r²SCAN gives InGa2PBi2 [#119] a V/N of 29.6 Å3/atom.